Computed values

monoclinic Zr3ScSb2P2 (Cm) by DFT-r2SCAN => a 6.658 Å, b lattice parameter 3.844 Å, length of lattice vector c 13.39 Å, ρ 6.048 g cm⁻³, mean nearest-neighbour distance 2.703 Å, mean bond length at the Sc site for 3-fold coordination 2.626 Å
cubic AlPtCoMn (F-43m) by SevenNet-0 (machine-learned potential) => E_f -0.6 eV atom⁻¹
cubic Cu6ScO8 (Fm-3m), neutral native scandium interstitial (Sc_i), 30-atom simulation cell, with respect to the elemental phases by mBEEF (remark: doubtful: it includes the strain energy of another functional's geometry) => energy of formation -3.3 eV
monoclinic SnZnCu2SeTe3 (Cm), (010) surface plane, 8.5 Å thin film by DFT-HSE06 => calculated Eg 1.7 eV
CsZnAs (P-6m2), (11-20) surface, 4.2 Å film by DFT-HSE06 => γ_surf 0.3 J m-2
SrNiSi2 (R-3m), As substituting for Si, 1 in 16 by vdW-DF2 => DOS near EF (about ±0.4 eV) 0.341 states/eV per atom
MgZn4Se4Te (Cm) by DFT-r2SCAN => E_f -0.9 eV atom⁻¹
monoclinic SnPb3S3Se (Cm), neutral antisite lead on the tin sublattice (PbSn) (next to 6 S), 48-atom simulation cell, with respect to the elemental phases by SevenNet-l3i5 (machine-learned potential) => energy of formation -0.2 eV
tetragonal Sn3Si11 (I-4m2), neutral vacancy on the silicon sublattice (VSi) (site 6 of 6), 28-atom simulation cell by DFT-HSE06 => calculated E_gap (HOMO-LUMO) 0.000 eV
orthorhombic Cd3S2Te (Imm2), (010) surface plane, 6.4 Å thin film by DFT-PBEsol => γ_surf 0.4 J m-2
Ba3Na3AsSb2, thin (10-10)-oriented layer, ca. 7 Å thick, in the ordered crystal's own setting, outermost Ba sites occupied by Ca by DFT-PBEsol => mean nearest-neighbour distance 3.134 Å, distance between the outermost atomic planes 4.872 Å, dNN between a substituted site and the rest of the film 3.043 Å
monoclinic AuMgRbTe2 (C2/m), neutral vacancy on the magnesium sublattice (VMg), 30-atom simulation cell by DFT (LDA) (remark: doubtful) => calculated largest spacing between adjacent energy levels near the Fermi level 0.813 eV
triclinic Pt3La3Ge (P-1) by DFT-PBEsol (remark: doubtful: it relaxed to a cell whose proportions differ from the given one's by over 8%) => DOS near EF (about ±0.4 eV) 0.745 states/eV per atom, Voigt–Reuss–Hill shear modulus 21.95 GPa, modulus of elasticity (Hill average) 61.21 GPa, VRH Poisson's ratio 0.394, speed of sound (longitudinal, polycrystalline) 3.375 km s⁻¹, aggregate shear-wave velocity VS 1.411 km s⁻¹
Ga2PSb (I-42d), (110) surface, 4.1 Å film by DFT-HSE06 => electron affinity (EA) 3.5 eV
trigonal hafnium digermanide (HfGe2) (P3212), scandium atom occupying a hafnium lattice site (ScHf), sublattice concentration 1/9 by DFT-r2SCAN => energy of substitution 0.1 eV
monoclinic SnPbSeTe (P2/m), neutral vacancy on the tin sublattice (VSn), 32-atom simulation cell, with respect to the elemental phases by DFT-HSE06 (remark: doubtful: it includes the strain energy of another functional's geometry) => energy of formation 1.0 eV
rhombohedral NiLaO3 (R-3c), lithium atom occupying a nickel lattice site (LiNi), sublattice concentration 1/8 by DFT-r2SCAN => energy of substitution -2.4 eV
cubic Ce4S5O3 (P-43m) by DFT-r2SCAN => hole effective mass mh* harmonically averaged over directions 0.979 mₑ
SrCa2O3 (P-3m1), Se substituting for O (next to 3 Ca and 3 Sr), 1 in 12 by DFT-r2SCAN => calculated largest spacing between adjacent energy levels near the Fermi level 3.377 eV, calculated E_gap (HOMO-LUMO) 3.377 eV
monoclinic Zn5CdS6 (Cm), neutral vacancy on the zinc sublattice (VZn) (site 4 of 5), 24-atom simulation cell, with respect to the elemental phases by DFT-r2SCAN => energy of formation 4.5 eV
tetragonal Sn4CdTe5 (I4/mmm), neutral antisite cadmium on the tellurium sublattice (CdTe) (next to 4 Cd and 2 Sn), 50-atom simulation cell, with respect to the elemental phases by DFT-HSE06 (remark: doubtful: it includes the strain energy of another functional's geometry) => energy of formation 2.0 eV
tetragonal AlRh5Sc2B2 (P4/mbm), neutral vacancy on the rhodium sublattice (VRh) (4-fold site), 40-atom simulation cell, with respect to the elemental phases by DFT-HSE06 (remark: doubtful: it includes the strain energy of another functional's geometry) => energy of formation 3.4 eV
tetragonal niobium oxide arsenate (NbAsO5) (P4/n), tin atom occupying a niobium lattice site (SnNb), sublattice concentration 1/4 by DFT-r2SCAN => a 6.564 Å, length of lattice vector c 4.074 Å, mean dopant–neighbour distance over the 5 closest atoms 2.041 Å, volumetric strain based on volume per atom -0.350 %
La8CuSn2 (P-1) by HSE03 => calculated Eg 0.0 eV
Zr2VSe6 (R-3), sheet, 2 layers by HISS (remark: doubtful) => electron affinity (EA) 5.7 eV
monoclinic Ba2SiO2S2 (P21/m), (010) surface plane, 9.1 Å thin film by r2SCAN+D4 => γ_surf 0.6 J m-2
hexagonal Co3V (P63/mmc), (0001) surface plane, 18.0 Å thin film by DFT-r2SCAN (remark: doubtful) => E_vac − EF 4.9 eV
Zn2Sn2PAs3 (C2) by DFT-r2SCAN => a 13.00 Å, b lattice parameter 5.821 Å, length of lattice vector c 5.809 Å
Cs2CaZn2SeS3 (Cm) by DFT-r2SCAN => compression modulus 31 GPa
orthorhombic Cd5STe4 (Imm2), (100) surface plane, 4.5 Å thin film by DFT-r2SCAN => γ_surf 0.2 J m-2
TiRh5 (Cmmm), (100) surface, 3.8 Å film by vdW-DF3-opt1 => DOS near EF (about ±0.2 eV) 1.797 states/eV per atom
cubic CoLaSrH6 (F-43m) by HISS => DOS near EF (about ±0.4 eV) 0.002 states/eV per atom, max. atomic spin moment ms 1.673 Bohr magnetons